Computed values

r2SCAN gives hydrogen substituting for oxygen (H_O) in a-InGaZnO<sub>4</sub> at a low density of 5.24 g/cm³ (one H–Ga bond (1.65 Å) and one H–Zn bond (1.74 Å), first O neighbour of H at 2.40 Å, defect in the +1 charge state) (remark: a learned potential made the glass; this method's wavenumbers just missed their lab check) a harmonic ν<sub>max</sub> of H of 1700 cm^-1 and a Q<sub>B</sub>(H) of -0.44 e.

r2SCAN predicts that an O vacancy holding one H in amorphous In-Sn oxide (In:Sn = 9:1) (charge -1, with H bonded to In at 1.97 Å, In at 2.00 Å, and 2.54 Å from the nearest O) (remark: a learned potential made the glass; this method's wavenumbers just missed their lab check) has a harmonic ν<sub>max</sub> of H of 1336 cm^-1 and a Q<sub>B</sub>(H) of -0.51 e.